Calculated properties

| compound | system | functional | remark | result |
|---|---|---|---|---|
| In-Ga-O in the amorphous phase (In:Ga at. ratio 1:5) | Ga atom (with a share of the trapped electrons; neighbours O at 1.87, 1.89 and 1.91 Å; nearest metal In at 2.74 Å; 1.62 Å from the defect) at an O vacancy (charge 0; the missing O was bonded to 1 In and 2 Ga; nearest metals Ga at 1.6 Å, Ga at 2.1 Å, In at 2.2 Å, Ga at 3.0 Å and Ga at 3.3 Å) | HSE06 on r²SCAN geometries | such values missed their lab check; a learned potential made the glass | quadrupole interaction constant C_Q of the ⁷¹Ga nucleus 24.6 MHz; asymmetry parameter of the nuclear quadrupole interaction 0.14 |
| Ga-Zn-O in the amorphous phase (Ga:Zn at. ratio 5:1) | Ga atom (bonded to 4 O; 3.97 Å from the defect) (the lower in coupling of 2 such) at an O vacancy (charge 0; the missing O was bonded to 3 Ga and 1 Zn; nearest metals Ga at 1.6 Å, Ga at 1.8 Å, Ga at 2.1 Å, Zn at 2.7 Å and Ga at 3.5 Å) | r2SCAN | such values missed their lab check; a learned potential made the glass | quadrupole interaction constant C_Q of the ⁷¹Ga nucleus 21.3 MHz; asymmetry parameter of the nuclear quadrupole interaction 0.71 |
| Ga-Zn-O in the amorphous phase (Ga:Zn at. ratio 2:1) | Ga atom (bonded to 5 O at 1.88 to 2.10 Å), defect-free, quenched sample 5 | r2SCAN | such values missed their lab check; a learned potential made the glass; the sign means little, as η is near 1 | quadrupole interaction constant C_Q of the ⁷¹Ga nucleus -9.7 MHz; asymmetry parameter of the nuclear quadrupole interaction 0.92 |
| InGaZnO4 in the amorphous state | Ga atom (bonded to 4 O; 3.88 Å from the defect) at an O vacancy with one H 3.5 Å away (charge -1; as H on metal; the missing O was bonded to 3 In and 1 Zn; the metals nearest to the vacant site are Zn at 1.5 Å, Zn at 1.7 Å, Zn at 1.8 Å, Zn at 2.4 Å and Zn at 3.2 Å) | LAK on r²SCAN geometries | such values missed their lab check; a learned potential made the glass; metals trap two of the electrons, and in HSE06 such forms are almost never as stable as charge +1; includes a lasting rearrangement of the glass | quadrupole interaction constant C_Q of the ⁷¹Ga nucleus -9.3 MHz |
| amorphous oxide with a metal composition of In:Ga:Zn = 3:2:1 | Ga atom (bonded to 4 O; 3.23 Å from the defect) at interstitial H (charge -1; as H on metal; nearest metals Ga at 1.6 Å, Zn at 1.8 Å, Ga at 2.9 Å, Ga at 3.2 Å and In at 3.4 Å) | HSE06 on r²SCAN geometries | such values missed their lab check; a learned potential made the glass; usually not the lowest form at this charge | quadrupole interaction constant C_Q of the ⁷¹Ga nucleus -22.3 MHz |
| Ga-Zn-O in the amorphous phase (Ga:Zn at. ratio 1:1) | Ga atom (bonded to 4 O at 1.80 to 1.91 Å), defect-free, quenched sample 8 | HSE06 on r²SCAN geometries | such values missed their lab check; a learned potential made the glass | quadrupole interaction constant C_Q of the ⁷¹Ga nucleus 18.6 MHz |
| In-Ga-O in the amorphous phase (In:Ga at. ratio 3:1) | Ga atom (bonded to 5 O at 1.82 to 2.02 Å), defect-free, quenched sample 8 | HSE06 on r²SCAN geometries | such values missed their lab check; a learned potential made the glass; the sign means little, as η is near 1 | quadrupole interaction constant C_Q of the ⁷¹Ga nucleus 5.2 MHz |
| amorphous oxide with a metal composition of In:Ga:Zn = 1:4:1 | Ga atom (bonded to 4 O; 2.88 Å from the defect) at an O vacancy (charge +2; the missing O was bonded to 2 Ga and 1 Zn; nearest metals Ga at 2.2 Å, Zn at 2.5 Å, Ga at 2.9 Å, Ga at 3.0 Å and Ga at 3.2 Å) | LAK on r²SCAN geometries | such values missed their lab check; a learned potential made the glass; includes a lasting rearrangement of the glass | quadrupole interaction constant C_Q of the ⁷¹Ga nucleus -27.5 MHz |
| Ga2O3 in the amorphous state | Ga atom (bonded to 5 O; 3.71 Å from the defect) at an O vacancy with one H 2.4 Å away (charge -1; as H on metal; the missing O was bonded to 4 Ga; the metals nearest to the vacant site are Ga at 1.2 Å, Ga at 1.5 Å, Ga at 3.2 Å, Ga at 3.4 Å and Ga at 3.4 Å) | HSE06 on r²SCAN geometries | such values missed their lab check; a learned potential made the glass; metals trap two of the electrons | quadrupole interaction constant C_Q of the ⁷¹Ga nucleus 7.4 MHz |
| amorphous oxide with a metal composition of In:Ga:Zn = 1:3:2 | Ga atom (bonded to 4 O; 3.55 Å from the defect) at an O vacancy (charge +2; the missing O was bonded to 3 Ga; nearest metals Ga at 1.9 Å, Ga at 2.1 Å, Ga at 2.4 Å, Ga at 3.3 Å and Ga at 3.3 Å) | LAK on r²SCAN geometries | such values missed their lab check; a learned potential made the glass; includes a lasting rearrangement of the glass | quadrupole interaction constant C_Q of the ⁷¹Ga nucleus 20.6 MHz |
| amorphous In-Ga-Zn oxide (In:Ga:Zn = 1:2:1) | Ga atom (bonded to 4 O; 3.65 Å from the defect) at an O vacancy (charge +2; the missing O was bonded to 1 In, 1 Ga and 1 Zn; nearest metals Zn at 2.5 Å, In at 2.8 Å, Ga at 2.9 Å, Ga at 3.2 Å and Zn at 3.3 Å) | HSE06 on r²SCAN geometries | such values missed their lab check; a learned potential made the glass; the sign means little, as η is near 1 | quadrupole interaction constant C_Q of the ⁷¹Ga nucleus 26.0 MHz |
| Ga-Zn-O in the amorphous phase (Ga:Zn at. ratio 1:5) | Ga atom (bonded to 4 O; 3.97 Å from the defect) at interstitial H (charge -1; as H on metal; nearest metals Zn at 1.7 Å, Zn at 1.8 Å, Zn at 2.8 Å, Zn at 3.3 Å and Zn at 3.4 Å) | r2SCAN | such values missed their lab check; a learned potential made the glass; usually not the lowest form at this charge | quadrupole interaction constant C_Q of the ⁷¹Ga nucleus 13.0 MHz; asymmetry parameter of the nuclear quadrupole interaction 0.41 |
| amorphous In-Ga oxide (In:Ga = 2:1) | Ga atom (bonded to 5 O; 3.70 Å from the defect) at interstitial H (charge -1; as a hydroxyl; nearest metals In at 2.1 Å, In at 2.4 Å, In at 2.4 Å, In at 2.7 Å and In at 2.8 Å) | HSE06 on r²SCAN geometries | such values missed their lab check; a learned potential made the glass; the structure isn't a minimum in HSE06; it may ionize in a larger cell; metals trap two of the electrons, and in HSE06 such forms are almost never as stable as charge +1 | quadrupole interaction constant C_Q of the ⁷¹Ga nucleus -27.6 MHz |
| Ga-Zn-O in the amorphous phase (Ga:Zn at. ratio 1:2) | Ga atom (bonded to 4 O; 3.89 Å from the defect) at interstitial H (charge -1; as H on metal; nearest metals Ga at 1.6 Å, Zn at 2.9 Å, Zn at 3.1 Å, Ga at 3.2 Å and Zn at 3.4 Å) | r2SCAN | such values missed their lab check; a learned potential made the glass; usually not the lowest form at this charge | quadrupole interaction constant C_Q of the ⁷¹Ga nucleus 21.1 MHz; asymmetry parameter of the nuclear quadrupole interaction 0.80 |
| amorphous In-Ga-Zn oxide (In:Ga:Zn = 3:1:2) | Ga atom (bonded to 4 O; 3.80 Å from the defect) at an O vacancy with one H 4.4 Å away (charge -1; as H on metal; the missing O was bonded to 3 In; the metals nearest to the vacant site are In at 1.5 Å, In at 2.2 Å, Ga at 2.5 Å, In at 2.7 Å and In at 3.5 Å) | r2SCAN | such values missed their lab check; a learned potential made the glass; it may ionize in a larger cell; metals trap two of the electrons, and in HSE06 such forms are almost never as stable as charge +1; includes a lasting rearrangement of the glass; the sign means little, as η is near 1 | quadrupole interaction constant C_Q of the ⁷¹Ga nucleus 17.6 MHz; asymmetry parameter of the nuclear quadrupole interaction 1 |
| amorphous oxide with a metal composition of In:Ga:Zn = 5:1:6 | Ga atom (bonded to 4 O; 2.63 Å from the defect) at interstitial H (charge +1; as a hydroxyl; nearest metals Ga at 2.6 Å, In at 2.7 Å, In at 2.8 Å, In at 2.9 Å and Zn at 3.3 Å) | r2SCAN | such values missed their lab check; a learned potential made the glass | quadrupole interaction constant C_Q of the ⁷¹Ga nucleus 15.7 MHz; asymmetry parameter of the nuclear quadrupole interaction 0.47 |
| In-Ga-O in the amorphous phase (In:Ga at. ratio 1:2) | Ga atom (bonded to 4 O; to 5 O without the defect; 3.50 Å from the defect) at an O vacancy (charge +2; the missing O was bonded to 2 In and 1 Ga; nearest metals In at 2.2 Å, In at 2.3 Å, Ga at 2.8 Å, Ga at 3.3 Å and Ga at 3.5 Å) | r2SCAN | such values missed their lab check; a learned potential made the glass; includes a lasting rearrangement of the glass | quadrupole interaction constant C_Q of the ⁷¹Ga nucleus 23.1 MHz; asymmetry parameter of the nuclear quadrupole interaction 0.88 |
| amorphous In-Ga-Zn oxide (In:Ga:Zn = 1:1:2) | Ga atom (bonded to 4 O; 2.54 Å from the defect) at interstitial H (charge -1; as a hydroxyl; nearest metals Zn at 2.4 Å, Zn at 2.5 Å, Zn at 2.5 Å, Ga at 2.5 Å and Zn at 2.9 Å) | r2SCAN | such values missed their lab check; a learned potential made the glass; it may ionize in a larger cell; metals trap two of the electrons, and in HSE06 such forms are almost never as stable as charge +1 | quadrupole interaction constant C_Q of the ⁷¹Ga nucleus -17.7 MHz; asymmetry parameter of the nuclear quadrupole interaction 0.40 |
| amorphous oxide with a metal composition of In:Ga:Zn = 2:1:2 | Ga atom (bonded to 4 O; 3.58 Å from the defect) at an O vacancy holding one H (charge +1; as H on metal; the missing O was bonded to 2 In and 1 Zn; nearest metals In at 2.0 Å, Zn at 2.1 Å, In at 2.1 Å, Zn at 2.9 Å and Ga at 3.6 Å) | HSE06 on r²SCAN geometries | such values missed their lab check; a learned potential made the glass | quadrupole interaction constant C_Q of the ⁷¹Ga nucleus 22.1 MHz |
| amorphous oxide with a metal composition of In:Ga:Zn = 2:3:1 | Ga atom (bonded to 4 O; to 5 O without the defect; 3.99 Å from the defect) at an O vacancy (charge +2; the missing O was bonded to 1 In and 2 Ga; nearest metals Ga at 1.9 Å, Ga at 2.3 Å, In at 2.5 Å, In at 3.0 Å and Ga at 3.2 Å) | HSE06 on r²SCAN geometries | such values missed their lab check; a learned potential made the glass | quadrupole interaction constant C_Q of the ⁷¹Ga nucleus -22.3 MHz |